First-principles data

[vdW-DF3-opt2] Sr-Rh-Hg-Ga compound SrRhHgGa2 [P4/mmm]: average DOS within approximately ±0.2 eV of the Fermi level = 0.565 states/eV per atom